- TaZn2 [Fd-3m, no. 227], (311)-oriented surface: r2SCAN+rVV10 surface energy 2.48 J/m2
- La4As3 [I-43d, no. 220], (100)-oriented surface: r2SCAN+rVV10 surface energy 1.13 J/m2
- NiSc6N4 [I4/mmm, no. 139], (001)-oriented surface, nonmagnetic calculation: DFT-r2SCAN surface energy 1.33 J/m2
- ZrTe2S [P21/m, no. 11], (201)-oriented surface: r2SCAN+D4 surface energy 0.23 J/m2
- Ni3Be2Si2 [R-3m, no. 166], (10-11)-oriented surface, nonmagnetic calculation: DFT-r2SCAN surface energy 1.95 J/m2
- Bi2PTe3I3 [P31m, no. 157], (10-10)-oriented surface: r2SCAN+rVV10 surface energy 0.47 J/m2
- Cu2HgSiS4 [I-4], (211) surface: DFT-r2SCAN (remark: perhaps lowered by a distortion) surface energy 0.48 J/m2
- LiYB4 [Cmmm], (221) surface: DFT-r2SCAN surface energy 1.39 J/m2